Calculations on vacancy-mediated silicon diffusion in Ta₂AlC (space group #194) (on the Al sublattice, in a pair with one Al vacancy) with r2SCAN yield a Si magnetic moment at the saddle point of 0 Bohr magnetons, a V_rel (saddle point) of -2.6 Å^3, a shortest Si-Ta interatomic distance at the saddle point of 2.77 Å and a shortest Si-Al interatomic distance at the saddle point of 3.08 Å.